Calculated properties

| formula | symmetry | system | functional | remark | result |
|---|---|---|---|---|---|
| Pd3Al2GaO6 | C2/m | - | PBEsol+DMFT | - | largest screened d-shell local moment in the paramagnetic phase 0.071 μB; maximum instantaneous local moment of a d shell 0.882 μB; ratio of the quasiparticle effective mass to the band mass 1.249 |
| Pd | R-3m | - | PBEsol+DMFT | - | largest screened d-shell local moment in the paramagnetic phase 0.142 μB; maximum instantaneous local moment of a d shell 0.735 μB; ratio of the quasiparticle effective mass to the band mass 1.303 |
| TiPdZnAl | F-43m | - | PBEsol+DMFT | - | largest screened d-shell local moment in the paramagnetic phase 0.200 μB; maximum instantaneous local moment of a d shell 1.680 μB; ratio of the quasiparticle effective mass to the band mass 1.180 |
| PtPdAgIn | Pmmm | - | PBEsol+DMFT | - | largest screened d-shell local moment in the paramagnetic phase 0.000 μB; maximum instantaneous local moment of a d shell 0.665 μB; ratio of the quasiparticle effective mass to the band mass 1.007 |
| Rh3Al5 | Fmm2 | - | PBEsol+DMFT | - | largest screened d-shell local moment in the paramagnetic phase 0.041 μB; maximum instantaneous local moment of a d shell 1.123 μB; ratio of the quasiparticle effective mass to the band mass 1.052 |
| Cr3PdN | Pm-3m | - | PBEsol+DMFT | - | largest screened d-shell local moment in the paramagnetic phase 1.189 μB; maximum instantaneous local moment of a d shell 2.390 μB; ratio of the quasiparticle effective mass to the band mass 2.327 |
| YMoO3 | Pnma | +2.4% uniaxial strain along [001], other dimensions held | PBEsol+DMFT | not the ground state | largest screened d-shell local moment in the paramagnetic phase 2.665 μB; maximum instantaneous local moment of a d shell 2.857 μB |
| B11 TiAg | - | uniaxially strained by +2.4% along [110], zero transverse strain | PBEsol+DMFT | - | largest screened d-shell local moment in the paramagnetic phase 0.017 μB; maximum instantaneous local moment of a d shell 1.675 μB; ratio of the quasiparticle effective mass to the band mass 1.132 |
| W3MoS4Te4 | P3m1 | -3% biaxial (0001) strain at constant perpendicular cell length | PBEsol+DMFT | - | largest screened d-shell local moment in the paramagnetic phase 0.029 μB; maximum instantaneous local moment of a d shell 1.752 μB |
| VTaCSe2 | P3m1 | +1.5% biaxial strain in the (11-20) plane | PBEsol+DMFT | - | largest screened d-shell local moment in the paramagnetic phase 0.095 μB; maximum instantaneous local moment of a d shell 1.789 μB; ratio of the quasiparticle effective mass to the band mass 1.129 |
| HfNbN2 | P63/mmc | lattice parameters set to HfZrN2 values | PBEsol+DMFT | - | largest screened d-shell local moment in the paramagnetic phase 0.084 μB; maximum instantaneous local moment of a d shell 1.590 μB; ratio of the quasiparticle effective mass to the band mass 1.048 |
| Ti3AlCo4 | Im-3m | - | PBEsol+DMFT | - | largest screened d-shell local moment in the paramagnetic phase 0.388 μB; maximum instantaneous local moment of a d shell 1.608 μB; ratio of the quasiparticle effective mass to the band mass 1.609 |
| TiAu2 | I4/mmm | - | PBEsol+DMFT | - | largest screened d-shell local moment in the paramagnetic phase 0.408 μB; maximum instantaneous local moment of a d shell 1.687 μB; ratio of the quasiparticle effective mass to the band mass 1.460 |
| Co2AlSi | P4/mmm | - | PBEsol+DMFT | - | largest screened d-shell local moment in the paramagnetic phase 0.300 μB; maximum instantaneous local moment of a d shell 1.321 μB; ratio of the quasiparticle effective mass to the band mass 1.582 |
| BaCa2LaNi | P4/mmm | - | PBEsol+DMFT | - | largest screened d-shell local moment in the paramagnetic phase 0.011 μB; maximum instantaneous local moment of a d shell 0.932 μB; ratio of the quasiparticle effective mass to the band mass 1.023 |
| NiNbVO6 | P1 | - | PBEsol+DMFT | - | largest screened d-shell local moment in the paramagnetic phase 1.838 μB; maximum instantaneous local moment of a d shell 1.889 μB |